Calculated properties

According to GGA-PBEsol, indium(III) antimonide-I (+1.5% biaxial strain in the (111) plane) has an energy relative to the unstrained cell of 4.027 meV/atom and a mean in-plane stress, positive in tension of 1.246 GPa. At the PET-OMAD-S (machine-learned potential) level, tetragonal InAl3P2As2 [P-4m2, No. 115] (+2% uniaxial strain along [110], other dimensions held) shows an energy relative to the unstrained cell of 2.902 meV/atom and a uniaxial stress, positive in tension of 2.023 GPa. At the DFT-LDA level, rhombohedral magnesium cyanamide (MgCN2) [R-3m, No. 166] (-3% uniaxial strain along [11-20], other dimensions held) shows an energy relative to the unstrained cell of 5.151 meV/atom and a uniaxial stress, positive in tension of -5.355 GPa. At the GGA-PBEsol level, tetragonal CuAgZnGeS4 [I-4, No. 82] (+3.38% shear strain between [110] and [001]) shows an energy relative to the unstrained cell of 2.657 meV/atom and a shear stress of 1.290 GPa. At the r²SCAN level, AlN [F-43m] (+0.75% uniaxial strain along [111]) shows an energy relative to the unstrained cell of 0.760 meV/atom and a uniaxial stress, positive in tension of 3.385 GPa. According to GGA-PBEsol, rhombohedral Ga3Al2PAs4 [R3m, No. 160] (-2.4% uniaxial strain along [11-20], other dimensions held) has an energy relative to the unstrained cell of 5.752 meV/atom and a uniaxial stress, positive in tension of -3.528 GPa. According to MACE-MPA-0 (machine-learned potential), rhombohedral ScZn2SbO6 [R3, No. 146] (+1.2% uniaxial strain along [0001]) has an energy relative to the unstrained cell of 0.935 meV/atom and a uniaxial stress, positive in tension of 2.171 GPa. According to GFN1-xTB (tight binding), rhombohedral ordered AlP0.6As0.4 [R3m, No. 160] (+2.4% biaxial strain in the (0001) plane) has an energy relative to the unstrained cell of 10.62 meV/atom and a mean in-plane stress, positive in tension of 3.161 GPa.